Calculated properties

With DFT (LDA), we obtain for V2InAlO8 (space group C2/m) a formation energy of -2.65 eV/atom. Calculations on cesium tin bromide (space group I4/mcm) with DFT (PBEsol) yield a formation energy of -1.36 eV/atom. Calculations on PdPt6Ti (space group P4/mmm) with DFT (r2SCAN) yield a formation energy of -0.53 eV/atom. With hybrid DFT (HSE06), we obtain for ScTiCu4GeAl (space group P4/mmm) (remark: doubtful: it includes the strain energy of another functional's geometry) a formation energy of -0.32 eV/atom. With DFT (r2SCAN), we obtain for LiMg2AlSe4 (space group I-4) a formation energy of -1.36 eV/atom. Calculations on MgZn2In2O6 (space group R3m) with MACE-MPA-0 (machine-learned potential) yield a formation energy of -1.80 eV/atom. With DFT (LDA), we obtain for InBN2 (space group I-42d) (remark: doubtful: it includes the strain energy of another functional's geometry) a formation energy of -0.78 eV/atom. With PBEsol+D3(BJ), we obtain for KMg2Cd2As3 (space group R-3m) a formation energy of -0.42 eV/atom. Calculations on ordered CaGe0.5Si0.5 (space group Amm2) with PET-MAD-S 1.6 (machine-learned potential) yield a formation energy of -0.68 eV/atom. Calculations on BaPdLiGa (space group R3m) with PET-OMat-S (machine-learned potential) yield a formation energy of -0.51 eV/atom. Calculations on VNbCN (space group P-6m2) with DFT (PBEsol) yield a formation energy of -0.68 eV/atom. With hybrid DFT (HSE06), we obtain for Ge3C (space group R3m) (remark: doubtful: it includes the strain energy of another functional's geometry) a formation energy of 0.60 eV/atom. Calculations on SnSiSe3 (space group R-3) with AM05 yield a formation energy of -0.28 eV/atom. With DFT (PBEsol), we obtain for Sn2AuZr (space group P4/mmm) a formation energy of -0.41 eV/atom. With r²SCAN+rVV10, we obtain for GeSi5C6 (space group C222) (remark: doubtful: it includes the strain energy of another functional's geometry) a formation energy of -0.25 eV/atom. Calculations on MoWSi2C4 (space group P3m1) with DFT (PBEsol) yield a formation energy of 0.19 eV/atom. Calculations on Sn2CdCaO6 (space group Imm2) with DFT (PBEsol) yield a formation energy of -1.88 eV/atom. With MACE-MPA-0 (machine-learned potential), we obtain for GaInCdSe2Te2 (space group C2) a formation energy of -0.51 eV/atom. With DFT (r2SCAN), we obtain for V2ZrS3Se3 (space group P3m1) (remark: doubtful: it includes the strain energy of another functional's geometry) a formation energy of -1.16 eV/atom. With SCAN, we obtain for Ga5NP4 (space group I-4) (remark: doubtful: it includes the strain energy of another functional's geometry) a formation energy of -0.41 eV/atom. With DFT (LDA), we obtain for FeNi5 (space group P-62m) a formation energy of -0.03 eV/atom. Calculations on La2MgO2 (space group I4/mmm) with DFT (LDA) yield a formation energy of -2.47 eV/atom. Calculations on In2Ni2Sr (space group I4/mmm) with BLYP yield a formation energy of -0.14 eV/atom. With SCAN+rVV10, we obtain for Be2Ge2PAs3 (space group C2) a formation energy of -0.26 eV/atom. With hybrid DFT (HSE06), we obtain for AlMoTi2N2 (space group Imm2) a formation energy of -0.85 eV/atom. With optB88-vdW, we obtain for PbRaSe2 (space group R-3m) a formation energy of -1.30 eV/atom. Calculations on ordered Sn0.25Ge0.75Se2 (space group P-4) with vdW-DF (remark: doubtful: it includes the strain energy of another functional's geometry) yield a formation energy of -0.20 eV/atom. Calculations on MoVSi3Ge (space group Cm) with PET-OMat-S (machine-learned potential) yield a formation energy of -0.35 eV/atom. With DFT (LDA), we obtain for RuC2 (space group Immm) (remark: doubtful: it includes the strain energy of another functional's geometry) a formation energy of 0.94 eV/atom. Calculations on ordered MoAs0.4P0.6 (space group P-6m2) with DFT (r2SCAN) yield a formation energy of -0.53 eV/atom. With DFT (r2SCAN), we obtain for RbNa2H3 (space group Immm) a formation energy of -0.26 eV/atom. Calculations on BaNiCuSi (space group P-6m2) with SCAN (remark: doubtful: it includes the strain energy of another functional's geometry) yield a formation energy of -0.36 eV/atom.